Calculated properties

IrCp(CO)2 adsorbed on Ir(111); RPBE//rev-vdW-DF2 (remark: the same calculation in rev-vdW-DF2 missed its lab check); E_ads (negative if bound): -1.36 eV; formation energy taking Ir(s), CH₄(g), H₂O(g) and H₂(g) as the reference states: 9.33 eV
gas-phase dissociative electron attachment e⁻ + SiH(OEt)3 → Si(OEt)3 + H⁻; ωB97M-V//ωB97X-D3(BJ) (remark: not checked against measurements); E_th (thermochemical, 0 K): 3.42 eV
clean (111) facet of Cu, HfI4 adsorbed on a full inhibitor layer of acetylacetone (enol) (bound by Hacac → C5H7O2* + ½ H2; 2.7 per nm²), less one molecule per cell,, 1.48 nm² supercell; transition-state theory on r²SCAN+rVV10 (remark: not checked against measurements; the inhibitors move aside, over an unknown barrier; with estimated vibrations); activation energy of non-dissociative desorption at 250 °C (Arrhenius): 3.55 eV; log10 of the pre-exponential factor for molecular desorption in s⁻¹ at 250 °C: 18.2; decadic logarithm of the molecular desorption rate constant in s⁻¹ at 150 °C: -24.2; decadic logarithm of the molecular desorption rate constant in s⁻¹ at 250 °C: -16.1; decadic logarithm of the molecular desorption rate constant in s⁻¹ at 350 °C: -10.6
gas-phase reaction MnCp(CO)2(PH3) → MnCp(CO)(PH3) + CO; r²SCAN-D4//PBE0-D3(BJ) (remark: this method missed its lab check); ΔH_diss(298 K) of the bond: 233.7 kJ mol⁻¹
Cl-loss channel forming ZrClBr⁻ in DEA to gaseous ZrCl₂Br; B2GP-PLYP-D3(BJ)//ωB97X-D3(BJ) (remark: not checked against measurements; a ground state's spin is unsure); E_th (thermochemical, 0 K): 3.77 eV
non-crystalline HfO₂ with 6.7 surface OH groups per square nanometer, reaction O-H* + Ru(EtCp)2 → O-Ru(EtCp)* + EtCpH (Ru(EtCp)2 = bis(ethylcyclopentadienyl)ruthenium) at a full inhibitor layer of acetylacetone (enol) (bound by Hacac + OH* → C5H7O2* + H2O; 3.3 per nm²), less one molecule per cell,, 1.19 nm² supercell; HSE06-D3(BJ)//r²SCAN+rVV10 (remark: not checked against measurements; one patch of a glass that a learned potential made; the separated products may be too high); ΔE, separated reactants → separated products: 1.43 eV
ZrF₄ (β polymorph), (-111) surface, reaction Zr(acac)* + F* + Sn(acac)2(g) → Zr(acac)2* + SnF(acac)(g) at a top Zr atom (originally bonded to 6 F), 1.80 nm² surface cell; RPBE//r²SCAN+rVV10 (remark: not checked against measurements); reaction energy of the ligand's uptake: 0.23 eV
gas-phase dissociative electron attachment e⁻ + dmap → (CH3)2NCH2CHCH3⁻ + O, parent molecule: 1-dimethylamino-2-propoxyl radical; PBE0-D3(BJ)//ωB97X-D3(BJ) (remark: not checked against measurements); E_th (thermochemical, 0 K): 4.10 eV
polar orthorhombic (Pca21) ZrO2 with Ce on 6.25% of the cation sites, stress-free, one quasi-random Zr30Ce2O64 cell; DFT-LDA; average low-frequency dielectric constant at constant strain: 26.0; static relative permittivity ε_r along the long axis a at constant strain: 22.2; static relative permittivity ε_r along the b axis at constant strain: 27.8; static dielectric constant along the polar c axis at fixed strain: 27.8
(0001) facet of a graphite crystal, one impact of a neutral 14 eV Ar atom, incidence angle 60° from the surface normal, impact parameters 1.38 and 1.31 Å to two top-layer C atoms, slab at 0 K, depth measured from the topmost host atom, positive inward; r²SCAN molecular dynamics (remark: one trajectory, not a mean); projectile kinetic energy at 1.3 fs: 14.03 eV; projectile kinetic energy at 9.2 fs: 13.99 eV; projectile kinetic energy at 17.1 fs: 13.80 eV; projectile kinetic energy at 25.1 fs: 13.24 eV; projectile kinetic energy at 33.4 fs: 12.14 eV; projectile kinetic energy at 42.1 fs: 10.65 eV
amorphous Si₃N₄ bearing 4.3 fluorine atoms and 4.3 NH groups per square nanometer, inhibitor layer of butanethiol (bound by BuSH → C4H9S* + H*, opening a bond of the surface), 1.16 nm² supercell; HSE06-D3(BJ)//r²SCAN+rVV10 (remark: r2SCAN+rVV10 missed its lab check on layers' densities and losses; one patch of a glass that a learned potential made; sensitive to the site; the slab has a lower form; this layer may not form); full-layer coverage, until sites run out or further molecules gain over 1.1 eV less than the first: 1.7 molecules per nm²
bare Cu(111) versus amorphous SiO2 with 4.1 OH per nm², initial uptake of AlCl3 after the inhibitor butanethiol (100 Pa; a layer with a one-molecule gap in each cell wherever it stays), precursor at 10 Pa; transition-state theory on rev-vdW-DF2//r²SCAN+rVV10 (no better than guessing on published processes) (remark: this method missed its lab check on sticking probabilities; first steps on ideal surfaces, not a film's selectivity; one patch of a glass that a learned potential made; the limits are for a further step that takes 1 s or no time; the reference surface relaxed to a lower form; the slab has a lower form; this approach missed its lab check on selectivity; uptake on Cu(111) is rough; uptake on SiO2 may be too high); lower limit of log_10[R_uptake(Cu(111))/R_uptake(SiO₂)] at 150 °C: -7.5; lower limit of log_10[R_uptake(Cu(111))/R_uptake(SiO₂)] at 250 °C: -9.2; upper limit of log10(R_Cu(111)/R_SiO₂) for uptake at 150 °C: -4.2; upper limit of log10(R_Cu(111)/R_SiO₂) for uptake at 250 °C: -4.2
bare RuAl(110), surface Al atom (bonded to 6 Ru and 4 Al, and to Si of the adsorbate; 0.1 Å below the adsorbate-free surface's top heavy atom) beside reacted SiMeCl3 (split into CH3Si (on Al and Ru) and 3 × Cl (on Al and Ru)), coverage 1.00 per nm²; r²SCAN+rVV10 (remark: other products may be lower); d_min(Al–Ru): 2.53 Å; longest Al–Ru bond length: 2.60 Å; shortest Al-Al bond distance: 2.90 Å; length of the longest aluminum–aluminum bond: 2.98 Å; d(Al–Si_ads): 2.65 Å
amorphous phase of InGaZnO₄ (3 K/ps quench), O atom (neighbours Zn at 1.87 Å (which has 4 O), Ga at 1.90 Å (5 O), In at 2.12 Å (6 O)), undefected host, quenched structure no. 3, broadening width 1 eV, energies corrected to reproduce the experimental peak in ZnO; r²SCAN with half a core hole (remark: not checked against measurements; a learned potential made the glass); X-ray absorption cross-section σ at O K-edge peak 1 of 4: 1.13 Mb; O K-edge XAS peak cross-section (peak 2 of 4): 0.85 Mb; σ_peak (O K-edge XAS, peak 3 of 4): 0.65 Mb; cross section at the 4th of 4 maxima in the O K-edge XANES: 0.58 Mb
Si-N bond-breaking reaction in wet etching of silicon nitride (modeled as a Si(NH₂)₃-N(SiH₃)₂ cluster) by aqueous HF₂⁻ with NH₄⁺, 3 additional explicit water molecules, 1 M preassociated etchant, associative pathway; PBE0-D3(BJ)/SMD//B3LYP-D4 (remark: this method missed its lab check; the change with temperature is unreliable; probably overstates the barrier, as another protonated group would leave first; a lower path may exist; ωB97M-V's Si-N barriers are far below those from measured etch rates); log10(k_Eyring/s⁻¹) per bond at 80 °C with 1 mol/L pre-associated etchant: -1.3
isolated neutral Br–La atom pair, different orbitals for different spins, lowest state found; scalar-relativistic CCSD(T) (remark: unlike r2SCAN's); 2M_S at R = 2.4 Å: 0.00
rock-salt YS (space group Fm-3m), (111) top surface, current along [10-1], single crystal with fully diffuse surfaces; r²SCAN + a Boltzmann size-effect model (remark: not checked against measurements; its bulk resistivity comes from a calculation that missed its lab check); ρ_film (5 nm, 295 K): 34.7 μΩ cm; ρ_film (10 nm, 295 K): 28.8 μΩ cm; ρ_film (20 nm, 295 K): 26.0 μΩ cm
zinc blende InP, P self-interstitial (Pᵢ), charge 0, spin 1/2, about Cs symmetry, nucleus: In with 4 P at 2.52 to 2.57 Å, 4.12 Å from the atom with the most spin; HSE06 hybrid DFT (remark: the isotropic part lacks core polarization); ¹¹⁵In hyperfine A-tensor eigenvalue with the smallest absolute value: -35.3 MHz; intermediate-magnitude principal value of the ¹¹⁵In hyperfine tensor: -37.7 MHz; ¹¹⁵In HFC tensor principal value of greatest magnitude: -41.5 MHz
4H-SiC, Cl-O pair (Cl_C–Oᵢ), minimum-energy configuration at every charge state; DD-r²SCAN (remark: not checked against measurements); relaxation volume in charge state +3 with the Fermi level at the valence band maximum: 20.2 Å3; relaxation volume for q = +3, E_F at the CBM: 21.6 Å3; slope of defect formation energy vs. (001) biaxial tensile strain, charge state +3, Fermi level at VBM: -736 meV/%; dE_f/dε for uniaxial stress ∥ [100] (ε > 0 in tension, q = +3, E_F = E_VBM, min. over orientations): -355 meV/%; maximum strain derivative of the defect formation energy over orientations, uniaxial tension along [100], charge state +3, Fermi level at the VBM: -189 meV/%
the aqueous cleavage of the Ga-N bond of GaCl2(H2O)-NH2 (a cluster model of GaN) by HBr, 3 further explicit waters, etchant at 1 mol/L, its parts already together, a path on which the metal first binds the new group; ωB97M-V/SMD//B3LYP-D4 (remark: this method missed its lab check; includes the metal's uptake of water; the metal may hold too few waters); ΔG_RC relative to isolated reactants (T = 25 °C): -5.7 kJ mol⁻¹; Gibbs free energy change at 25 °C from the separated reactants to transition state 1 (Ga-Br bond-forming step): 19.6 kJ mol⁻¹; ΔG of the intermediate vs. separated reactants (bond intact, new ligand other than H2O on the metal, 25 °C): -8.1 kJ mol⁻¹; ΔG_TS2 (Ga-N breaking + H transfer, T = 25 °C, relative to the free reactants): 42.8 kJ mol⁻¹; relative free energy of the product complex (PC) at 25 °C, with the sum of the isolated reactants set to zero: -24.3 kJ mol⁻¹
polar orthorhombic Hf₀.₅Zr₀.₅O₂ (space group 29) with cation-site Ca at 9.38% and compensating O vacancies on 4.69% of the O sublattice, σ = 0, one Zr₁₅Hf₁₄Ca₃O₆₁ SQS supercell, coherent polarization reversal with polar/spacer layer exchange; r2SCAN meta-GGA (remark: not checked against measurements; a more distorted form of the stress-free polar phase is lower; includes an atom's hop to another site); energy difference between the reversed and initial states at fixed dopant positions: -3.3 meV per formula unit; c-axis spontaneous polarization, half the polarization change on switching: 36.2 μC/cm²
Mo (space group Im-3m), isolated [110] wire in vacuum, 1.27 nm in diameter,, 36-atom repeat unit, axial transport at 300 K; RPBE on rescaled r²SCAN geometries (remark: not checked against measurements; the k-mesh may miscount a channel); ballistic conductance: 12.8 G₀; Sharvin conductance per unit area: 0.774 ×10¹⁵ S/m²; ratio of ballistic conductance per cross-sectional area to that of the bulk: 0.663; conductivity ratio σ/σ_bulk assuming equal, constant relaxation times: 0.233
loss of one H atom from adsorbed CH₃NH₂ to the Hf/N-terminated HfN(100) surface, leaving CH₃NH* and H*; harmonic transition-state theory on optB88-vdW//rev-vdW-DF2 (remark: the same calculation in rev-vdW-DF2 missed its lab check on barriers; the program warned about an electronic state; the barrier may be too low, as DFT didn't follow the whole path); log10 of the forward rate coefficient in s⁻¹ at 200 °C: 2.8; log10 of the forward rate coefficient in s⁻¹ at 300 °C: 4.6; log10 of the forward rate coefficient in s⁻¹ at 400 °C: 5.8; log10 of the reverse rate coefficient in s⁻¹ per surface site at 300 °C, for unit coverages of the reacting species: -0.8; log10 of the reactive sticking probability at 300 °C: -1.3
the gas-phase dissociative ionization e⁻ + WF3Cl3 → WF2Cl3⁺ + F + 2 e⁻; r²SCAN-D4//ωB97X-D3(BJ) (remark: not checked against measurements); E_th (thermochemical, 0 K): 12.83 eV